Calculations on Cu5CoPt2Ni6 (Cm) with EAM (force field) (remark: doubtful: the cell and its end members may not have kept one structure) yield a mixing energy relative to Cu5Co3Ni6 and Cu5Pt3Ni6 in the Cm structure of -10.05 meV atom⁻¹.